DFT results

Calculations on a neutral Mg vacancy in MgCu2O4 (I41/amd) (28-atom cell) with r2SCAN+D3(BJ) yield a total magnetization of the cell of 2 μ_B and a largest local magnetic moment (spin contribution) of 0.327 μ_B.
Calculations on a tantalum-on-yttrium substitution in 2H-YCuO2 (P6_3/mmc) (dopant: Ta, 25%) with mTASK yield a total magnetization of the cell of 0.000 μ_B and a largest local magnetic moment (spin contribution) of 0.003 μ_B.
With mBJ, we obtain for a neutral native thallium interstitial in AgTlSnF6 (P312) (27-atom simulation cell) a total magnetization of the cell of 1 μ_B and a largest local magnetic moment (spin contribution) of 0.132 μ_B.
With BEEF-vdW, we obtain for neutral gold on the selenium site (next to 2 Cr and 1 Se) in CrAuSe4 (P2/m) (24-atom simulation cell) (remark: doubtful: the moment doesn't fit the electron count, so bands are partly filled on this k-mesh) a total magnetization of the cell of 0.588 μ_B and a largest local magnetic moment (spin contribution) of 3.042 μ_B.
With r2SCAN+rVV10, we obtain for Fe substituting for Si in SrTiSi2O7 (Cmcm) (1 in 8) a total magnetization of the cell of 4 μ_B and a largest local magnetic moment (spin contribution) of 3.023 μ_B.
With SOGGA11, we obtain for an iron-on-cobalt substitution (site 1 of 2) in Ti3TaCo8 (P-4m2) (dopant: Fe, 6.25%) (remark: doubtful) a total magnetization of the cell of 0.786 μ_B.
Calculations on a tin-on-chromium substitution in CrGa2AlO6 (R3) (on 1 of 4 sublattice sites) with r2SCAN yield a total magnetization of the cell of 9.926 μ_B and a largest local magnetic moment (spin contribution) of 2.795 μ_B.
Calculations on a neutral cadmium-site vacancy (site 2 of 2) in ordered Cd0.75Zn0.25O (Cmmm) (32-atom simulation cell) with r2SCAN+D4 yield a total magnetization of the cell of 1.938 μ_B and a largest local magnetic moment (spin contribution) of 0.188 μ_B.
With PBEsol+SOC, we obtain for a silicon-on-oxygen substitution in rocksalt barium oxide (Fm-3m) (dopant: Si, 12.5%) a total magnetization of the cell of 1.994 μ_B, a largest local magnetic moment (spin contribution) of 0.457 μ_B and a largest magnitude of the atomic orbital moment μL of 0.019 μ_B.
With PBEsol, we obtain for a tellurium-on-chlorine substitution in a sheet of CaZnAsCl (on 1 of 8 sublattice sites) (remark: doubtful: the moment doesn't fit the electron count, so bands are partly filled on this k-mesh) a total magnetization of the cell of 0.551 μ_B and a largest local magnetic moment (spin contribution) of 0.095 μ_B.
Calculations on As substituting for Se (site 2 of 4) in Hf2SnS2Se4 (P3m1) (1 in 16) with PBEsol (remark: doubtful: the moment doesn't fit the electron count, so bands are partly filled on this k-mesh) yield a total magnetization of the cell of 0.510 μ_B and a largest local magnetic moment (spin contribution) of 0.172 μ_B.
Calculations on a sulfur-on-oxygen substitution in K2H2MnOF5 (P2_1/m) (on 1 of 4 sublattice sites) with r2SCAN (remark: not the ground state) yield a total magnetization of the cell of 16 μ_B and a largest local magnetic moment (spin contribution) of 3.438 μ_B.